[PBEsol] MgB2Se4 [I4/m]: formation energy = -0.4 eV/atom
[HSE06] BaPdAuGa [R3m]: formation energy = -0.7 eV/atom
[SevenNet-l3i5 (machine-learned potential)] PdNi₂In [No. 119]: formation energy = -0.2 eV/atom
[SevenNet-0+D3(BJ) (machine-learned potential)] Cu₂Ga₂SiGeSe₈ [No. 5]: formation energy = -0.4 eV/atom
[HSE06] Zr₂C (dizirconium carbide) [No. 164]: formation energy = -0.7 eV/atom
[r2SCAN+D3(BJ)] SrBi₂S₄ [No. 166], R-3m atomic arrangement with 20% mixed pairs: formation energy = -0.8 eV/atom
[LDA] HfTi5Ge4 [P4/m] (remark: doubtful: it includes the strain energy of another functional's geometry): formation energy = -0.7 eV/atom
[PBEsol] SrNi₂Ga₂ [No. 70]: formation energy = -0.4 eV/atom
[SevenNet-l3i5 (machine-learned potential)] Co2P [Fm-3m]: formation energy = -0.5 eV/atom [expt.: Co2P (Pnma): formation enthalpy -44.8 kcal/mol (298 K)]
[r2SCAN+rVV10] Ti₂BiSb₃ [No. 42] (remark: doubtful: it includes the strain energy of another functional's geometry): formation energy = -0.4 eV/atom
[HSE06] GeO2 [Fm-3m]: formation energy = -0.9 eV/atom [expt.: GeO2 (phase not stated): formation enthalpy -131.7 kcal/mol (298 K)]
[mBEEF] LiRuO₃ [No. 167] (remark: doubtful: it includes the strain energy of another functional's geometry): formation energy = -1.5 eV/atom